With r2SCAN, we obtain for an O atom (bonded to 2 In, 1 Ga and 1 Zn; 3.26 Å from the defect) at an O vacancy holding one H (charge -1; as H on metal; the missing O was bonded to 1 In, 1 Ga and 1 Zn; nearest metals In at 1.6 Å, Ga at 1.7 Å, Zn at 2.5 Å, Zn at 2.7 Å and Ga at 3.7 Å) in InGaZnO$_{4}$ (amorphous) (remark: such values missed their lab check; a learned potential made the glass; metals trap two of the electrons, and in HSE06 such forms are almost never as stable as charge +1) a quadrupole coupling C_Q of ¹⁷O of 3.76 MHz and a field-gradient asymmetry η of 0.68.